DFT results

monoclinic LiCuFeF6 in #5
functional: r2SCAN+U
density: 4.19 g cm⁻³
decomposition energy ΔEd (compound minus competing phases): 13 meV atom⁻¹

orthorhombic CsAu4Sb2 in #55
functional: r2SCAN+rVV10
density: 10.24 g cm⁻³
decomposition energy ΔEd (compound minus competing phases): 48 meV atom⁻¹
cohesive energy per atom: 3.29 eV atom⁻¹
electronic DOS g(EF): 0.32 per eV per atom

monoclinic Tl4GeTe3 in #9
functional: r2SCAN+rVV10
density: 8.31 g cm⁻³
decomposition energy ΔEd (compound minus competing phases): 33 meV atom⁻¹
cohesive energy per atom: 2.88 eV atom⁻¹

beta-Y2Si2O7 in C2/m
functional: PBE
density: 3.92 g cm⁻³
decomposition energy ΔEd (compound minus competing phases): -17 meV atom⁻¹
cohesive energy per atom: 6.80 eV atom⁻¹
lab value: density 4.02 g/cm³ (β, theoretical (X-ray) density)

monoclinic RuSi4P4 in #9
functional: r2SCAN
density: 3.67 g cm⁻³
decomposition energy ΔEd (compound minus competing phases): 99 meV atom⁻¹
cohesive energy per atom: 4.59 eV atom⁻¹

rhombohedral NH3I in #166
functional: r2SCAN+D4
density: 3.04 g cm⁻³
decomposition energy ΔEd (compound minus competing phases): 157 meV atom⁻¹

SrFe2O4 in Ima2
functional: r2SCAN+U
density: 4.37 g cm⁻³

Rb3CrTeF5 in C2/m
functional: r2SCAN+U
density: 3.51 g cm⁻³
decomposition energy ΔEd (compound minus competing phases): 79 meV atom⁻¹